DFT results

intermetallic LaCu2Ga2 (space group P4/nmm, no. 129)
functional: MACE-MPA-0 (machine-learned potential)
average volume per atom: 19 Å3/atom